DFT results

r2SCAN run on Fe2CoPt3 (Cmmm) finished: fractional change in magnetic moment per fractional change in volume = 0.34, modulus of hydrostatic compression = 219 GPa
r2SCAN+U run on BaIn2CrF8 (P-1) finished: fractional change in magnetic moment per fractional change in volume = 0.02, modulus of hydrostatic compression = 33.5 GPa
r2SCAN run on Y5Pd2Zn (I4/mcm) finished: fractional change in magnetic moment per fractional change in volume = 0.52, modulus of hydrostatic compression = 61.4 GPa
r2SCAN run on Ti3Mn2Au (P4/mmm) finished: fractional change in magnetic moment per fractional change in volume = 2.34, modulus of hydrostatic compression = 91.3 GPa
r2SCAN run on Sr2Ir2O7 (Fd-3m) finished: fractional change in magnetic moment per fractional change in volume = 0.95, modulus of hydrostatic compression = 173 GPa
r2SCAN+U run on Ba2YMn3O8 (P4/mmm) finished: fractional change in magnetic moment per fractional change in volume = 0.34, modulus of hydrostatic compression = 139 GPa
r2SCAN run on TiCo4Al5 (P4/mmm) finished: fractional change in magnetic moment per fractional change in volume = 8.18, modulus of hydrostatic compression = 150 GPa
r2SCAN run on GdPd2O4 (I41/a) finished: fractional change in magnetic moment per fractional change in volume = 0.02, modulus of hydrostatic compression = 169 GPa
r2SCAN run on Mn3Rh4Zn (Pmmm) finished: fractional change in magnetic moment per fractional change in volume = 0.46, modulus of hydrostatic compression = 182 GPa
r2SCAN run on TiNbMoCo (F-43m) finished: fractional change in magnetic moment per fractional change in volume = 2.27, modulus of hydrostatic compression = 186 GPa
r2SCAN run on AgMgCr4Se8 (F-43m) finished: fractional change in magnetic moment per fractional change in volume = 0.55, modulus of hydrostatic compression = 71.3 GPa
r2SCAN run on MnFe6Co (R-3m) finished: fractional change in magnetic moment per fractional change in volume = 0.43, modulus of hydrostatic compression = 173 GPa
r2SCAN run on Gd3WB7 (Cmcm) finished: fractional change in magnetic moment per fractional change in volume = 0.03, modulus of hydrostatic compression = 168 GPa
r2SCAN+U run on Fe7(HPO4)4(PO4)2 (P-1) finished: fractional change in magnetic moment per fractional change in volume = 0.03, modulus of hydrostatic compression = 94.2 GPa
r2SCAN run on MoCo2Rh (Cmcm) finished: fractional change in magnetic moment per fractional change in volume = 1.92, modulus of hydrostatic compression = 244 GPa
r2SCAN+U run on NiSbO4 (I41md) finished: fractional change in magnetic moment per fractional change in volume = 1.03, modulus of hydrostatic compression = 181 GPa
r2SCAN run on Mg3Zr3N (Fd-3m) finished: fractional change in magnetic moment per fractional change in volume = 0.38, modulus of hydrostatic compression = 96.1 GPa
r2SCAN run on Sr8Ca2La (C2/m) finished: fractional change in magnetic moment per fractional change in volume = 0.37, modulus of hydrostatic compression = 13.6 GPa
r2SCAN run on Hf4FeNiP2 (Pm) finished: fractional change in magnetic moment per fractional change in volume = 2.06, modulus of hydrostatic compression = 164 GPa
r2SCAN run on ScHf3Zn8 (P3m1) finished: fractional change in magnetic moment per fractional change in volume = 0.49, modulus of hydrostatic compression = 113 GPa
r2SCAN run on MnCo5 (Cmmm) finished: fractional change in magnetic moment per fractional change in volume = 0.52, modulus of hydrostatic compression = 178 GPa
r2SCAN run on Sr8Ca3 (C2/m) finished: fractional change in magnetic moment per fractional change in volume = 2.58, modulus of hydrostatic compression = 13.1 GPa
r2SCAN+rVV10 run on Mn3Cr2Te8 (P-3m1) finished: fractional change in magnetic moment per fractional change in volume = 0.46, modulus of hydrostatic compression = 39.2 GPa
r2SCAN run on Sc3Rh2 (P4/mmm) finished: fractional change in magnetic moment per fractional change in volume = 0.24, modulus of hydrostatic compression = 105 GPa